First-principles data

formula & space group & case & theory & formation energy [eV] \\
\hline
Al$_6$As$_5$Sb & R3 & neutral vacancy on the As sublattice (VAs) (site 3 of 3), 48-site supercell, all Δμ = 0 relative to the elemental phases & PBEsol & 3.5 \\